DFT results

- inverse perovskite Sc3AlC: r²SCAN formation energy -0.69 eV per atom
- wurtz-stannite Li2CdGeS4: r2SCANh formation energy -1.03 eV per atom
- YFe2B2 (I4/mmm): r²SCAN formation energy -0.34 eV per atom
- Ta4W3Ru (Pmmm): r²SCAN formation energy -0.23 eV per atom